| Formula | Theory | Areal energy density of the interface [J/m^2] |
|---|---|---|
| Os/InGaP2(110) contact | DFT (r2SCAN) | 1.72 |
| Nb on AlGaAs2(001) | DFT (r2SCAN) | 0.368 |
| HfSi2 on InAs(001) | DFT (r2SCAN) | 0.182 |
| NiAl/Si(001) contact | DFT (r2SCAN) | 1.10 |
| HfN/Si(110) contact | DFT (r2SCAN) | 1.31 |
| Pd/AlP(110) contact | DFT (r2SCAN) | -1.65 |
| Os on ZnS(110) | DFT (r2SCAN) | 2.34 |
| LaSi on Ge(110) | DFT (r2SCAN) | -0.886 |
| MoSi2/Ga2AsSb(110) contact | DFT (r2SCAN) | 1.62 |
| Ni2Si/InP(110) contact | DFT (r2SCAN) | 1.31 |
| W/GaAs(001) contact | DFT (r2SCAN) | 2.08 |
| CoSi/CdS(0001) contact | DFT (r2SCAN) | 1.70 |
| V3Si/Ge(111) contact | DFT (r2SCAN) | 0.968 |
| V3Si/Si(110) contact | DFT (r2SCAN) | 0.809 |
| Mg/Ga2AsSb(001) contact | DFT (r2SCAN) | -0.182 |
| Ba/InGaAs2(001) contact | DFT (r2SCAN) | -2.10 |